First-principles data

We ran LAK ΔSCF on r2SCAN geometries on a Hf atom (bonded to 6 O at 1.98 to 2.29 Å; bonded to the added O; 3.0 Å into the monoclinic HfO2(010) from the electrode's outer plane) at interstitial O (2.0 Å into the monoclinic HfO2(010) from the electrode's outer plane) in a stack of O-enriched TiN(001)/monoclinic HfO2(010)/TiN(001) heterostructure (O excess of 3.7 nm⁻²) (remark: atoms' shifts narrowly missed their lab check; one small model of the interface; includes a wider rearrangement of the stack; a final state screened by an electron from the metal, up to 1 eV under the poorly screened one; the oxide's binding energies are probably too high) and found that its ΔEB(Hf 4f) relative to HfF4 vapor (solid referred to the Fermi level, vapor to the vacuum level) is -8.54 eV.